Calculated properties

orthorhombic Mn4 S1 Te3 in Cmcm, orthorhombic by r2SCAN+rVV10 => net moment 0.00 μB/atom
monoclinic As3 Cl2 Cs1 O4 in C2, monoclinic by r2SCANh => calculated least direct gap 4.59 eV, density 3.66 g/cm³, energy above competing phases 24 meV/atom
Mg3SiS4Br2 in Pnma by r2SCAN => density 2.96 g/cm³, energy above competing phases 18 meV/atom, cohesive energy 3.85 eV/atom
KCr2F6 in I-4m2 by r2SCAN+U => energy of formation -2.96 eV/atom